DFT results

| crystal | space group | theory | reflectance trough wavelength [nm] | reflectance at the dip [%] |
|---|---|---|---|---|
| ScMg6Ag | P4/mmm, No. 123 | DFT (r2SCAN) | 420 | 68 |
| Y4AgTe3 | Cmmm, No. 65 | r2SCAN+rVV10 | 390 | 25 |
| C15 NpFe2 | - | DFT (r2SCAN) | 450 | 55 |
| NbNiRhPt | I-4m2, No. 119 | DFT (r2SCAN) | 740 | 52 |
| BaRuIn3 | Pm-3m, No. 221 | DFT (r2SCAN) | 450 | 43 |
| Hf4GeAs3 | P-3m1 | DFT (r2SCAN) | 410 | 36 |
| Ba3Zr2O6 | I4/mmm, No. 139 | DFT (r2SCAN) | 650 | 10 |
| CrMnCoGe | F-43m | DFT (r2SCAN) | 450 | 46 |
| HfNiIrSn | F-43m, No. 216 | DFT (r2SCAN) | 740 | 36 |
| Y2TaRu3 | Cmmm, No. 65 | DFT (r2SCAN) | 470 | 46 |
| Ca2CuZn4Si3 | P-4m2, No. 115 | DFT (r2SCAN) | 680 | 39 |
| AgTaS2 | P6_3/mmc, No. 194 | DFT (r2SCAN) | 460 | 21 |
| La2Mg6Si3 | P-62m, No. 189 | DFT (r2SCAN) | 480 | 52 |
| Ca5Zn4Ga | P4/mmm | DFT (r2SCAN) | 620 | 48 |
| LiMgPdSn-type MnCoNiAl | - | DFT (r2SCAN) | 420 | 36 |
| HfZrMnCo | F-43m, No. 216 | DFT (r2SCAN) | 610 | 49 |
| Ti2ReZn | P4/mmm | DFT (r2SCAN) | 540 | 48 |
| BaNb2As2 | I4/mmm, No. 139 | DFT (r2SCAN) | 600 | 36 |
| Ba6Ni25S27 | Pm-3m | DFT (r2SCAN) | 400 | 15 |
| MoIr3Al2 | P4/mmm, No. 123 | DFT (r2SCAN) | 430 | 49 |
| MgTa6C3S6 | C2/m, No. 12 | DFT (r2SCAN) | 660 | 25 |
| hP16-tungsten triboride | P6_3/mmc, No. 194 | DFT (r2SCAN) | 490 | 40 |
| La5CuAg4 | P4/mmm, No. 123 | DFT (r2SCAN) | 580 | 48 |
| Y3ZnGa3Ge2 | P-62m | DFT (r2SCAN) | 610 | 53 |